Calculated properties

formula	case	method	remark	result
aqueous reaction of the H2PO4⁻ ion with Ti(OH)3-NHTi(OH)3 (a model cluster for the oxidised surface of titanium nitride) that breaks the Ti–N bond	3 additional explicit water molecules, 1 M etchant, pathway in which the metal first binds the incoming group	ωB97M-V/C-PCM//B3LYP-D4	this method missed its lab check; includes the metal's uptake of water; the metal may hold too few waters; forms with a further bridge, which can be much lower, were left out	Gibbs free energy of the product complex relative to the separated reactants at 25 °C -120.6 kJ mol⁻¹
In-doped wurtzite ZnO with In on 12.5% of cation sites and charge-compensating vacancies on 6.25% of cation sites	stress-free, single Zn39In6O48 special quasirandom structure, collective polarization reversal through the hexagonal-BN-like intermediate	LDA	the same calculation in r2SCAN+rVV10 missed its lab check; real films switch at far lower fields	homogeneous-switching coercive field from the path's steepest slope, forward 12.1 MV/cm; intrinsic coercive field from the maximum slope of the switching path, backward 8.4 MV/cm